Computed values

tetragonal CuAlSe2(101)/tetragonal InGaAs2(100) [zincblende (110)] junction
functional: r²SCAN+rVV10
work of separation: 0.752 J/m²
shortest distance across: 2.46 Å
interface dipole: 0.624 eV

C2/m Y2Si2O7(110) on P-3m1 HfSe2(0001)
functional: r²SCAN+rVV10
work of separation: 0.362 J/m²
shortest distance across: 2.90 Å
interface dipole: 0.501 eV

Pnma Sb2Se3(100) on F-43m AlP(100)
functional: r²SCAN+rVV10
work of separation: 0.497 J/m²
shortest distance across: 2.54 Å
interface dipole: -0.317 eV

monoclinic CuAl(11-2)/rock-salt ThSe(100) junction
functional: r²SCAN+rVV10
work of separation: 1.53 J/m²
shortest distance across: 2.43 Å
contact potential: 1.66 eV

tetragonal Ni3P(101)/orthorhombic AlTaO4(010) junction
functional: r²SCAN+rVV10
remark: this method failed a lab check: work of separation
work of separation: 1.19 J/m²

Cmcm CsCuO(100) on R-3c Al2O3(01-12)
functional: r²SCAN+rVV10
work of separation: 0.914 J/m²
shortest distance across: 1.96 Å
interface dipole: -2.87 eV

orthorhombic BiInO3(100)/orthorhombic KO(110) junction
functional: r²SCAN+rVV10
work of separation: 0.765 J/m²
shortest distance across: 2.13 Å
interface dipole: 2.38 eV

tetragonal MgF2(110)/TiO2(110) [P4_2/mnm] junction, coincidence cell 4
functional: r²SCAN+rVV10
work of separation: 0.772 J/m²
shortest distance across: 1.92 Å
interface dipole: 0.734 eV

fcc Al(111)/cubic TiPtGe(110) junction, coincidence cell 2
functional: r²SCAN+rVV10
remark: this method failed a lab check: work of separation
work of separation: 2.74 J/m²

CsHg5Cl11 bilayer
functional: r²SCAN+rVV10
work of separation: 0.369 J/m²
shear stiffness: 17.2 GPa/nm
gap between the layers' outermost nuclei: 0.791 Å

P63/mmc Li3As(0001) on P63mc CdS(0001)A, fit 2
functional: r²SCAN+rVV10
work of separation: 1.16 J/m²
shortest distance across: 2.47 Å
interface dipole: -1.29 eV

tetragonal TiAl3(001)/cubic LaAlO3(100) junction
functional: r²SCAN+rVV10
remark: this method failed a lab check: work of separation
work of separation: 2.36 J/m²

hexagonal BeO(11-20)/trigonal CdAs2O6(10-11) junction
functional: r²SCAN+rVV10
work of separation: 1.26 J/m²
shortest distance across: 1.63 Å
interface dipole: -0.590 eV

P63/mmc Hf(10-11) on Pm-3m SrZrO3(110)
functional: r²SCAN+rVV10
remark: this method failed a lab check: work of separation
work of separation: 2.24 J/m²

Fm-3m Ag(111) on R-3m CuGaO2(11-20), fit 3
functional: r²SCAN+rVV10
remark: this method failed a lab check: work of separation
work of separation: 1.24 J/m²

CaCu5-type YCo5(0001)/hexagonal K3P(0001) junction
functional: r²SCAN+rVV10
remark: this method failed a lab check: work of separation
work of separation: 0.783 J/m²